DFT results

[r2SCAN+rVV10] hydroxylated α-cristobalite SiO₂(101) with 4.9 single silanols per nm², after adsorption of 3.7 HF per nm², A = 1.63 nm² per surface cell (remark: from a provisional projection): mean H-O ICOHP (added H bonded to 1 O) = -9.25 eV, mean H-O bond order ICOBI (added H bonded to 1 O) = 0.75
[ωB97M-V/SMD//B3LYP-D4 with 12 explicit outer waters] aqueous HI, singlet (remark: a species often fell apart among outer waters): mean total intrinsic atomic orbital charge on the outer waters = 0.00 e
[r2SCAN-D4/SMD//B3LYP-D4] reaction of H₃PO₄ with SiH₃(OH) in water to give H₂O and P(O)(OH)₂(OSiH₃), undissociated solutes at 1 mol L⁻¹ in pure water, no explicit solvent molecules (remark: checked against only a few measurements): Gibbs energy of reaction at 25 °C = 4.7 kJ/mol
[HSE06-D3(BJ)//r2SCAN+rVV10] amorphous Al₂O₃ with 7.2 F/nm², reaction AlBr* + F* + SiBr4(g) → AlBr2* + SiFBr3(g) at a top Al atom (originally bonded to 2 O and 2 F), A = 1.11 nm² per surface cell (remark: not checked against measurements; a state may be metastable; one patch of a glass that a learned potential made; the surface is metastable, as it has a lower form): reaction energy of the ligand's uptake = -0.24 eV